| Formula | Case | Functional | Remark | Change in adsorption energy from the clean surface (positive if weaker) [eV] |
|---|---|---|---|---|
| atomic O adsorbed on Ru(10-15) precovered with 1.2 dmpd per nm² | 1.69 nm² cell, dmpd: 2,4-dimethylpentadienyl | optB88-vdW//rev-vdW-DF2 | the same calculation in rev-vdW-DF2 missed its lab check on clean surfaces; the clean surface's cell may differ in width | -0.04 |